Compound & Space group & Case & Method & Result \\
\hline
TaCo$_{6}$GeSi & #174 & - & PW91 & V/N 12.0 Å^3/atom \\
NiRu$_{2}$Co & #8 & - & optB88-vdW & DOS within ~0.2 eV of E$_{F}$ 1.367 states/eV per atom; average v$_{F}$ 3.039 10⁵ m/s; spin polarization near E$_{F}$ -18.58 %; maximum local spin moment 0.996 μ_B \\
ordered In$_{0.5}$Al$_{0.5}$Bi & #115 & biaxially strained by +2.4% in the (001) plane & revPBE & theoretical bandgap 0.00 eV \\
AlB$_{5}$P$_{6}$ & #38 & - & PBE+D3(BJ) & V/N 16.3 Å^3/atom \\